{"compound": "Si–H bond scission in SiF3-H by F⁻(aq)", "system": "explicit solvation by 3 further H2O, 1 mol dm⁻³ etchant, by an associative mechanism", "method": "LC-ωPBE-D3(BJ)/SMD//B3LYP-D4", "remark": "this method missed its lab check", "Gibbs energy barrier at 25 °C (largest rise from the reactants or any minimum reached first) [kJ/mol]": 71.2, "log10 of the Eyring rate per bond in s⁻¹ (25 °C, 1 mol/L of etchant)": 0.3}
{"compound": "a 3-layer stack of MoSi2N4 in AbBcBbA CaAbAaC AbBcBbA stacking", "system": "sites lettered from the bottom, anions in capitals", "method": "optB86b-vdW", "remark": "not checked against measurements", "mean electrostatic potential at layer 2's atoms minus layer 1's (from the bottom) [mV]": -130.2, "mean electrostatic potential at layer 3's atoms minus layer 2's (from the bottom) [mV]": 130.2}
{"compound": "amorphous SiO2 with 4.1 OH/nm²", "system": "bis(ethylcyclopentadienyl)ruthenium adsorbed on a full inhibitor layer of butylphosphonic acid (bound by BuPO3H2 + OH* → PC4H10O3* + H2O; 3.4 per nm²), 1.45 nm² supercell", "method": "rev-vdW-DF2//r²SCAN+rVV10", "remark": "not checked against measurements; one patch of a glass that a learned potential made; the slab has a lower form", "molecular adsorption energy (negative if bound) [eV]": -0.82}
{"compound": "vacuum-separated HfO2 (110) slab containing 8 cation layers and constructed from the monoclinic structure (space group P21/c)", "system": "H2O adsorbed on both faces, 3 per 38 Å² on each", "method": "PBEsol on r²SCAN+rVV10 geometries", "remark": "not checked against measurements", "energy relative to the bulk monoclinic (P21/c) phase and free H2O at 0 K [meV per cation]": -110.5}
{"compound": "chlorine transfer from adsorbed CH3Cl to the Si-terminated HfSi(210) surface (b < c < a setting) to form adsorbed CH3", "method": "rev-vdW-DF2", "remark": "not checked against measurements", "reaction energy (each species adsorbed separately) [eV]": -1.32}
{"compound": "reaction Al(C2H5)(Cp)* → Al(C2H5)* + (Cp)* on Al/Ir-terminated IrAl(110)", "method": "rev-vdW-DF2", "remark": "this method missed its lab check; the barrier may be too low, as DFT didn't follow the whole path", "activation barrier from the adsorbed reactant [eV]": 1.24}
{"compound": "gas-phase reaction Rh2Cl2(PF3)4 → Rh2Cl2(PF3)3 + PF3", "method": "r²SCAN+rVV10//PBE0-D3(BJ)", "remark": "not checked against measurements", "reaction enthalpy at 298 K [kJ/mol]": 231.0}
{"compound": "gaseous BHEt2", "system": "name: diethylborane", "method": "ωB97X-D3(BJ)", "zero-point energy [eV]": 3.892}
{"compound": "stepwise complex formation [ZrF5(H2O)]⁻ + F⁻ ⇌ [ZrF6]²⁻ + H2O in water", "method": "ωB97M-V/SMD//B3LYP-D4 with 12 explicit outer waters plus a DLPNO-CCSD(T) correction found without them", "remark": "the same calculation in ωB97M-V/SMD missed its lab check; the method's mean absolute error on like measurements is 2.3 log units", "log10 of the binding constant at 25 °C": 5.0}
{"compound": "HfO2 in the tetragonal P42/nmc structure with Sr replacing 3.12% of the cations, charge-balanced by vacancies on 1.56% of the O sites", "system": "in-plane cell vectors of the polar phase's (111) plane scaled by +3% biaxial strain, own orientation of lowest energy, one special quasi-random Hf31SrO63 cell", "method": "DFT-r2SCAN", "remark": "not checked against measurements; the tetragonal cell is distorted, and is tetragonal only on average", "shortest edge of the pseudocubic cell [Å]": 5.144, "middle edge of the pseudocubic cell [Å]": 5.153, "longest edge of the pseudocubic cell [Å]": 5.225}
{"compound": "gas-phase reaction AlH2Cl → AlCl + H2", "method": "rev-vdW-DF2//PBE0-D3(BJ)", "remark": "not checked against measurements", "reaction enthalpy at 298 K [kJ/mol]": 52.7}
{"compound": "triclinic ordered Hf0.5Zr0.5O2", "space_group": "P-1, No. 2", "system": "phosphorus-on-hafnium substitution, ordered phase of the alloy", "method": "r²SCAN with HSE06 band edges", "remark": "this method missed its lab check on levels", "zero phonon line (hole capture at charge -1) [eV]": 2.75, "relaxation energy (hole capture at charge -1) [eV]": 1.16, "mean phonon energy (hole capture at charge -1) [meV]": 74, "lower bound on the Huang Rhys factor (hole capture at charge -1)": 15.7, "classical barrier to nonradiative capture (hole capture at charge -1) [eV]": 0.54, "emission width at 300 K (hole capture at charge -1) [eV]": 0.73}
{"compound": "aqueous [BiCl4(H2O)2]⁻ ion", "system": "singlet state, octahedral geometry", "method": "ωB97M-V/SMD//B3LYP-D4 with no outer waters", "lowest Wiberg bond order from Bi to Cl": 0.45, "highest Wiberg bond order from Bi to Cl": 0.59, "Wiberg bond order from Bi to water": 0.15}
{"compound": "(110) 180° domain wall in tetragonal BaTiO3", "system": "equibiaxial strain of -0.5% transverse to the polar axis", "method": "r²SCAN+rVV10", "mean bond length of Ba (inside a domain) [Å]": 2.827, "mean bond length of Ti (inside a domain) [Å]": 2.002, "mean bond length of Ba (at the wall) [Å]": 2.828, "mean bond length of Ti (at the wall) [Å]": 2.002, "mean bond length of Ba (at the moving wall's transition state) [Å]": 2.828, "mean bond length of Ti (at the moving wall's transition state) [Å]": 2.002}
{"compound": "bare GaAs (110) substrate", "system": "surface Ga atom (bonded to 3 As, and to O of the adsorbate; 0.5 Å below the adsorbate-free surface's top heavy atom; one of 2 alike) beside the adsorbed product of the step MoO2Cl2 → MoO2Cl* + Cl*, adsorption density 0.74 nm⁻²", "method": "PBEsol ΔSCF on r²SCAN+rVV10 geometries", "remark": "its lab check passed, but had no case like this; its calibration, in a metal, may not carry over; the product may have lower forms", "core-level Ga 2p3/2 binding energy (from the vacuum level of the adsorbate-free surface, calibrated to one measured line) [eV]": 1121.71}
{"compound": "a-Si3N4 with 4.3 NH2/nm² and 4.3 NH/nm²", "system": "etch step (*N)2(*NH)Si(NH2) + HF(g) + HF(g) → (*N)(*NH)SiF(NH2) + *NH + HF(g) (HF breaking the Si-N back bond (to *N), with a second HF as the proton's relay), initial coordination shell of the reacting Si: 4 N at 1.71, 1.71, 1.81 and 1.85 Å, scissile bond 1.81 Å, supercell area 1.16 nm²", "method": "rev-vdW-DF2//r²SCAN+rVV10", "remark": "r2SCAN+rVV10 missed its lab check on barriers; a higher saddle may lie on the way; a lower adsorbed state, with the proton already passed, may exist; a proton is already shared or passed in the adsorbed state; its edge-sharing tetrahedra may be unusually reactive; one patch of a glass that a learned potential made; one site of one small amorphous model; the surface is metastable, as it has a lower form", "activation barrier (from the adsorbed state) [eV]": 1.51}
{"compound": "rutile SnO2", "space_group": "P42/mnm", "system": "interstitial C", "method": "DFT-HSE06", "remark": "this charge state isn't settled", "distance from the C atom to its nearest neighbour, O (charge +4) [Å]": 1.29, "distance from the C atom to its nearest neighbour, O (charge +2) [Å]": 1.41}
{"compound": "bare Ru(0001)", "system": "reaction [C6H6N]* + RuCpEt(CO)2 → [C6H6N]Ru(C5H5)Et(CO)* + CO (RuCpEt(CO)2 = dicarbonyl(cyclopentadienyl)(ethyl)ruthenium) at a full inhibitor layer of aniline (bound by aniline → C6H6N* + ½ H2; 1.9 per nm²), 1.57 nm² cell", "method": "r²SCAN+rVV10", "reacting Ru-N distance at the transition state [Å]": 2.25, "reacting Ru-C distance at the transition state [Å]": 2.63}
{"compound": "interstitial H near the interface of amorphous Al2O3 on amorphous InGaZnO4", "system": "6.5 Å into the amorphous InGaZnO4 from interface 2, bonded to 1 O at charge +1, bonded to 2 Zn at charge -1", "method": "HISS", "remark": "one site in one model; shallow levels aren't counted", "stable charge across the gap of amorphous InGaZnO4 [e]": 1}
{"compound": "sodium interstitial in amorphous Ru50Ta50", "system": "relaxed from the largest voids, site-averaged", "method": "DFT-r2SCAN", "remark": "a learned potential made the glass", "Bader charge of Na (at rest) [e]": 0.71, "Bader volume of Na (at rest) [Å³]": 6.7, "magnetic moment of Na (at rest) [μB]": 0.0, "distance from Na to its nearest atom (at rest) [Å]": 2.58}
{"compound": "uncovered (111) face of aluminum", "system": "C atom (bonded to 3 H and C) of intact adsorbed EtOH, adsorption density 0.91 nm⁻²", "method": "RPBE ΔSCF on r²SCAN+rVV10 geometries", "remark": "its lab check passed, but had no case like this; the hole is probably overscreened in this small cell", "core-level C 1s binding energy (from the Fermi level, calibrated to one measured line) [eV]": 286.01}
{"compound": "single gas-phase pair of neutral Ru and Te atoms", "system": "for the lowest-energy unrestricted determinant found", "method": "scalar-relativistic r²SCAN", "expectation value of S² (1.4 Å apart)": 0.00, "expectation value of S² (1.5 Å apart)": 0.00, "expectation value of S² (1.6 Å apart)": 0.00, "expectation value of S² (1.8 Å apart)": 2.02, "expectation value of S² (2 Å apart)": 6.01, "expectation value of S² (2.2 Å apart)": 6.02}
{"compound": "wurtzite gallium(III) nitride", "system": "scandium–hydrogen complex (Sc_Ga–H_i), total spin moment of 1 μB in the 0 charge state and 0 μB in the -1 charge state", "method": "HISS + one-dimensional multiphonon theory with HSE06 coupling", "remark": "one charge is never the lowest (negative U); the pair isn't bound at some charges; such values missed their lab check badly, and real capture can be far faster", "direct multiphonon capture cross-section at 300 K (electron capture at charge 0) [cm²]": 7e-16}
{"compound": "single Sn atom on freestanding 1H-MoSe2 monolayer with an Se divacancy formed by removing the top and bottom Se atoms of one column", "method": "HSE06+rVV10 on r²SCAN+rVV10 geometries", "remark": "not checked against measurements", "barrier to pass through the sheet from where it lands [eV]": 2.10}
{"compound": "short-circuited thin-film capacitor of (001)-oriented P4mm BaTiO3 contacted by the SrO planes of two SrVO3(001) electrodes", "system": "17 cation planes thick, ending in TiO2, cubic perovskite SrVO3 strained to fit the film, abrupt single-domain model, planes counted from the interface that the polarization points away from", "method": "r²SCAN+rVV10", "remark": "not checked against measurements", "mean cation Bader charge in cation plane 13 [e]": 2.30, "mean cation Bader charge in cation plane 14 [e]": 1.56, "mean cation Bader charge in cation plane 15 [e]": 2.30, "mean cation Bader charge in cation plane 16 [e]": 1.56, "mean cation Bader charge in cation plane 17 [e]": 2.29}
{"compound": "splitting of adsorbed MoF3 into adsorbed MoF2 and one fluorine adatom on the silicon-terminated (10-11) plane of hexagonal MoSi2", "method": "RPBE//rev-vdW-DF2", "remark": "this method puts whole depositions too far uphill; the surface itself rearranges; a bond is so stretched that an adsorbate may be little more than its pieces", "reaction energy (each species adsorbed separately) [eV]": -0.46}
{"compound": "dissociative electron capture by gaseous SiF(NH3) to form atomic fluorine and Si(NH3)⁻ (a loose cluster of fragments)", "method": "r²SCAN-D4//ωB97X-D3(BJ)", "remark": "not checked against measurements", "thermochemical threshold energy at 0 K [eV]": 5.18}
{"compound": "decomposition of adsorbed Mo(OH)Cl4 to adsorbed MoCl4 and adsorbed OH on the Mo(111) surface", "method": "optB88-vdW//rev-vdW-DF2", "remark": "this method puts whole depositions too far uphill", "reaction energy (each species adsorbed separately) [eV]": -0.01}
{"compound": "B3 aluminium arsenide", "system": "boron interstitial, +1 charge state, 1 × 10²⁰ defects per cm³, excluding phonon scattering by free carriers", "method": "HSE06 (partly with r²SCAN force constants) + T-matrix and Boltzmann transport", "remark": "the same calculation in r2SCAN missed its lab check on dopants that give free carriers; the defect's scattering is probably a little low; from a small supercell, whose images affect the defect strongly", "lattice thermal conductivity at 300 K (with only the defect's force-constant change, as if it had no mass) [W/(m K)]": 32.0}
{"compound": "reaction AlH2(acac)* → AlH(acac)* + H* on Al/Sc-terminated Al3Sc(111)", "system": "acac: acetylacetonate", "method": "harmonic transition-state theory on optB88-vdW//rev-vdW-DF2", "remark": "the same calculation in rev-vdW-DF2 missed its lab check on barriers", "log10 of the forward rate constant in s⁻¹ (200 °C)": 10.1, "log10 of the forward rate constant in s⁻¹ (300 °C)": 10.6, "log10 of the forward rate constant in s⁻¹ (400 °C)": 11.0, "log10 of the backward rate constant in s⁻¹ (300 °C, per site at unit coverages)": 7.5, "log10 of the reaction probability per collision from the gas (300 °C)": 0.0}
{"compound": "(10-11) twin interface in WC with the WC-type structure", "method": "DFT-r2SCAN", "remark": "not checked against measurements", "work of separation [J/m²]": 5.95}
{"compound": "clean Si(001)-2×1, with one C atom just under the site", "system": "reaction BH3(g) → BH2* + H* (dissociative adsorption) at the two atoms of one dimer (bare Si and bare Si), 2.36 nm² cell", "method": "transition-state theory on HSE06-D3(BJ)//r²SCAN+rVV10", "remark": "r2SCAN+rVV10 missed its lab check on barriers", "log10 of the rate constant of crossing the barrier in s⁻¹ (from the adsorbed state, 400 °C)": 11.5, "log10 of the rate constant of crossing the barrier in s⁻¹ (from the adsorbed state, 600 °C)": 11.8, "log10 of the rate constant of crossing the barrier in s⁻¹ (from the adsorbed state, 800 °C)": 12.0, "log10 of the rate constant of crossing the barrier in s⁻¹ (from the adsorbed state, 1000 °C)": 12.1}